Calculated properties

We ran DFT (PBE) on LaSnAlTiO6 (F-43m) (under uniaxial strain of -1% in the [111] direction) (remark: doubtful: the cell's symmetry or starting geometry may have kept it from a lower structure) and found that its orientationally averaged effective hole mass (harmonic average) is 0.877 m_e, its total energy per atom referenced to zero strain is 1.087 meV per atom and its uniaxial stress (tension positive) is -2.866 GPa.